DFT results

When RbScO2 (P4/nmm) (at 3 GPa) is calculated with r²SCAN+D3(BJ), the calculated smallest direct gap is 4.129 eV.